scalar-relativistic LDA run on two-atom system of uncharged Rb and Cd in free space, lowest potential curve found, separated-atom asymptote set to zero (remark: not checked against measurements) finished: interaction energy (1.3 Å apart) = 60.07 eV, interaction energy (1.4 Å apart) = 41.22 eV, interaction energy (1.5 Å apart) = 28.61 eV, interaction energy (1.6 Å apart) = 20.10 eV, interaction energy (1.8 Å apart) = 10.33 eV, interaction energy (2 Å apart) = 5.613 eV
ωB97M-V/SMD//B3LYP-D4 run on breaking of the silicon-silicon bond in SiH2(SiH3)-SiH3 (a molecular model of silicon) by the OH⁻ ion in water, associative attack at 1 molar etchant, with 3 more water molecules included explicitly (remark: this method missed its lab check) finished: electronic energy of the product complex relative to the separated reactants = -122.8 kJ/mol
CCSD(T)//ωB97X-D3(BJ) run on gaseous Ru(allyl)I, name: (allyl)iodoruthenium (remark: not checked against measurements; probably a little low, as the bonds to iodine come out too short) finished: vertical electron affinity = 1.86 eV, anion vertical detachment energy = 2.03 eV
r²SCAN+rVV10 run on individual Ni atom on a substrate-free, vacancy-free h-BN single layer, adsorption minimum, periodically repeated 72-atom sheet finished: highest filled level relative to the vacuum (on the atom's side) = -3.99 eV, lowest empty level relative to the vacuum (on the atom's side) = -2.57 eV
r²SCAN+rVV10 run on Cu2O(100) with 5.6 bridging OH per nm² (a model of copper's native oxide), full inhibitor layer of (dimethylamino)trimethylsilane (bound by SiMe3(NMe2) + H* → SiC3H9* + C2H7N), 1.43 nm² cell, 2.8 molecules per nm² (remark: this method missed its lab check on layers' densities and losses) finished: mean reaction energy per molecule = -0.97 eV, reaction energy of putting back the most weakly held molecule = -0.95 eV
r²SCAN run on amorphous mixed oxide of indium, gallium and zinc in the atomic proportions 3:1:2, In atom (with a share of the trapped electrons; neighbours O at 2.18, 2.21, 2.27, 2.29 and 2.33 Å; nearest metal In at 2.88 Å; 3.69 Å from the defect) at interstitial H (charge -1; as a hydroxyl; nearest metals Zn at 2.3 Å, Zn at 2.5 Å, In at 2.8 Å, In at 2.8 Å and Zn at 2.9 Å) (remark: a learned potential made the glass; it may ionize in a larger cell; metals trap two of the electrons, and in HSE06 such forms are almost never as stable as charge +1) finished: gain of s electrons in the atom's sphere (relative to the same atom without the defect) = 0.10
r²SCAN run on InGaZnO4 in a low-density amorphous state at 4.75 g/cm³, O atom (bonded to 2 In and 1 Ga; 3.40 Å from the defect) at an O vacancy (charge 0; the missing O was bonded to 2 In and 1 Zn; nearest metals Zn at 1.6 Å, In at 1.9 Å, In at 2.5 Å, Ga at 3.0 Å and Ga at 3.5 Å) (remark: such values missed their lab check; a learned potential made the glass) finished: quadrupole coupling C_Q of ¹⁷O = -5.06 MHz, field-gradient asymmetry η = 0.89
PBE0-D3(BJ)//ωB97X-D3(BJ) run on SnCl2⁻ formation by electron attachment to gas-phase SnFCl2 with loss of a neutral fluorine atom (remark: not checked against measurements) finished: thermochemical threshold energy at 0 K = 1.22 eV
scalar-relativistic CCSD(T) run on two-atom system of uncharged O and Fe in free space, collision: head-on, energy: CM frame, electronic state: lowest found (remark: not checked against measurements) finished: distance of closest approach (at 1000 eV) = 0.3757 Å, distance of closest approach (at 3000 eV) = 0.2335 Å
RPBE run on silicon (Fd-3m, #227), ordered substitutional alloy with As occupying 1/16 of the Si sites, electrically neutral F-43m cell of Si15As, tensile test along [111], fully relaxed apart from the imposed strain (remark: not checked against measurements; earlier instabilities weren't tested) finished: ideal tensile strength (first peak of the true stress) = 14.9 GPa, engineering tensile strain at the peak stress = 17.5 %, change in the ideal tensile strength from the pure host's = -18.7 %
transition-state theory on r²SCAN+rVV10 run on bare Ru(0001) facet, reaction BH3 → BH2* + H* (dissociative adsorption), 1.01 nm² surface cell (remark: this method missed its lab check on barriers) finished: log10 of the rate constant of crossing the barrier in s⁻¹ (from the adsorbed state, 100 °C) = 10.3, log10 of the rate constant of crossing the barrier in s⁻¹ (from the adsorbed state, 200 °C) = 11.0, log10 of the rate constant of crossing the barrier in s⁻¹ (from the adsorbed state, 300 °C) = 11.5, log10 of the rate constant of crossing the barrier in s⁻¹ (from the adsorbed state, 400 °C) = 11.8
rev-vdW-DF2 run on an adlayer of CH3 on Mo(321), 1.11 nm² cell (remark: the surface itself rearranges) finished: mean adsorption energy per adsorbate (negative if bound) (12.6 per nm²) = -1.89 eV, mean adsorption energy per adsorbate (negative if bound) (13.5 per nm²) = -1.78 eV
r²SCAN run on amorphous In-Ga-Zn oxide (In:Ga:Zn = 1:2:1), O atom (bonded to 1 Ga and 2 Zn; 2.91 Å from the defect) at an O vacancy holding one H (charge -1; as H on metal; the missing O was bonded to 3 Ga; nearest metals In at 1.6 Å, Zn at 1.7 Å, In at 2.6 Å, Ga at 2.7 Å and Zn at 3.9 Å) (remark: not checked against measurements; a learned potential made the glass; metals trap two of the electrons, and in HSE06 such forms are almost never as stable as charge +1; without the cell's charged background, about 0.2 eV higher per unit of positive charge; with the core hole its sign may differ) finished: initial-state O 1s binding-energy shift (relative to its element's mean in the defect-free film) = -0.54 eV, initial-state O 1s binding-energy shift (relative to the same atom without the defect) = 0.01 eV
CCSD(T)//ωB97X-D3(BJ) run on e + CHF2I → I + CHF2+ + 2e (dissociative ionization, gas phase) finished: thermochemical threshold energy at 0 K = 10.87 eV
r²SCAN+rVV10 run on HfO2 (polar orthorhombic, No. 29) doped with V on 12.5% of cation sites and N on 6.25% of anion sites, fully relaxed, one Hf28V4O60N4 SQS, uniform switching through the tetragonal P4_2/nmc structure (remark: this method missed its lab check; the tetragonal structure is distorted; real films switch at far lower fields) finished: intrinsic coercive field from the path's steepest slope (forward) = 39.4 MV/cm, intrinsic coercive field from the path's steepest slope (backward) = 20.7 MV/cm
harmonic transition-state theory on r²SCAN+rVV10//rev-vdW-DF2 run on splitting of adsorbed SiHCl3 into adsorbed SiCl3 and one hydrogen adatom on the silicon-terminated (10-11) plane of hexagonal MoSi2 (remark: the same calculation in rev-vdW-DF2 missed its lab check on barriers; DFT didn't follow the whole path) finished: log10 of the forward rate constant in s⁻¹ (200 °C) = 9.0, log10 of the forward rate constant in s⁻¹ (300 °C) = 9.5, log10 of the forward rate constant in s⁻¹ (400 °C) = 9.9, log10 of the backward rate constant in s⁻¹ (300 °C, per site at unit coverages) = 3.5, log10 of the reaction probability per collision from the gas (300 °C) = -3.1